Calculated properties

Task: estimate the PBEsol on HSE06 geometries result for an aluminum monovacancy adjacent to a zirconium atom occupying an aluminum lattice site in wurtzite AlN (charge +1, spin 3/2, about Cs symmetry, nucleus: N with 2 Al at 1.84 to 1.85 Å and 1 Zr at 1.96 Å, 3.27 Å from the atom with the most spin) (remark: the ground state is unsure; the sign means little, as η is near 1).
Answer: quadrupole coupling eQVzz/h of ¹⁴N -1.81 MHz